Calculated properties

[DFT (r2SCAN)] MnCo5Ga6 (Immm): C44 = 115 GPa, C55 = 40.0 GPa, C66 = 112 GPa
[DFT (r2SCAN)] Sc2Cu2Zn (Immm): C44 = 18.0 GPa, C55 = 34.0 GPa, C66 = 75.4 GPa
[DFT (r2SCAN)] Y9Mg5Rh4 (P4/mmm): C11 = 79.5 GPa, C12 = 45.5 GPa, C13 = 48.4 GPa, C33 = 90.3 GPa, C44 = 39.6 GPa, C66 = 29.3 GPa
[DFT (r2SCAN)] Mn3Ga2Al2 (C2/m): C46 = 12.2 GPa
[DFT (r2SCAN)] Sr3Ga3Al (C2/m): C46 = 1.6 GPa
[DFT (r2SCAN)] Nb5Fe4Si4 (I4/m): C16 = 2.3 GPa
[DFT (r2SCAN)] La2Cu4AgGe3 (P-4m2): C11 = 167 GPa, C12 = 46.9 GPa, C13 = 82.1 GPa, C33 = 140 GPa, C44 = 47.5 GPa, C66 = 36.2 GPa
[r2SCAN+rVV10] Sr4Sb2S (Cmce): C11 = 55.9 GPa, C12 = 12.9 GPa, C13 = 27.3 GPa, C22 = 63.0 GPa, C23 = 31.4 GPa, C33 = 61.4 GPa
[DFT (r2SCAN)] Ca4PdAg3 (Pmm2): C44 = 23.5 GPa, C55 = 16.1 GPa, C66 = 24.1 GPa
[r2SCAN+rVV10] ZnSc2Te4 spinel: C11 = 75.7 GPa, C12 = 42.4 GPa, C44 = 26.2 GPa
[DFT (r2SCAN)] Zr2Pt2SnGe (Pm): C44 = 70.3 GPa, C55 = 63.3 GPa, C66 = 62.7 GPa, C15 = 0.1 GPa, C25 = 10.8 GPa, C35 = -10.8 GPa
[DFT (r2SCAN)] Cs2PtH4 (P42/mnm): C11 = 23.7 GPa, C12 = 10.6 GPa, C13 = 9.3 GPa, C33 = 18.5 GPa, C44 = 4.0 GPa, C66 = 5.9 GPa